First-principles data

r2SCAN meta-GGA run on trigonal Ti4Pb2C2O (space group P-3m1) finished: magnetic moment = 0.0 Bohr magnetons per atom